Calculated properties

1. N diffusion along the coincidence interface of Ru(0001) with N-terminated TiN(111), 16:13 lattice match, 13.9° rotation, strains of 0.3% and 0.3% in TiN: RPBE (remark: the same calculation in r2SCAN missed its lab check; an idealized interface) excess energy of N on a substitutional site over the most favorable N configuration there 0.11 eV
2. N diffusion along the Σ11 (113)[1-10] symmetric tilt grain boundary in fcc Ir: DFT-r2SCAN (remark: this method missed its lab check) excess energy of N on a substitutional site over the most favorable N configuration there 0.80 eV, interstitial N energy relative to the most stable N site there 0.00 eV